r2SCAN on HSE06 geometries predicts that C replacing Al adjacent to Ge replacing Al in alpha-Al<sub>2</sub>O<sub>3</sub> (space group #167) (charge +1, spin 1/2, about C3 symmetry, nucleus: Ge with 6 O at 1.85 to 1.93 Å, part of the defect, 3.6 Å from the atom with the most spin) has an e²qQ/h of ⁷³Ge of -6.06 MHz and a Voronoi spin population of the atom of 0.000 electrons.
DD-PBE0 on HSE06 geometries gives Al replacing Ge adjacent to the H interstitial in alpha-quartz GeO<sub>2</sub> (space group #152) (charge +1, spin 1/2, about C1 symmetry, nucleus: Ge with 4 O at 1.72 to 1.83 Å, 1.83 Å from the atom with the most spin) (remark: HSE06, which gave the structure, may spread the hole too far) an e²qQ/h of ⁷³Ge of -55.5 MHz and a Voronoi spin population of the atom of -0.009 electrons.
HSE06 predicts that Ge on La's site next to Y on La's site in hexagonal La2O3 (space group P-3m1) (charge 0, spin 1/2, about Cs symmetry, nucleus: Ge with 4 O at 1.88 to 1.93 Å, part of the defect and with the most spin) (remark: this charge is never the stable one) has an e²qQ/h of ⁷³Ge of 25.3 MHz, a quadrupole asymmetry parameter of 0.23, a Voronoi spin population of the atom of 0.440 electrons, a l = 0 projected spin population in the atom's PAW sphere of 0.195 electrons, a p-orbital spin population in the atom's PAW sphere of 0.086 electrons and a N<sub>d</sub>↑ − N<sub>d</sub>↓ in the atom's PAW sphere of 0.009 electrons.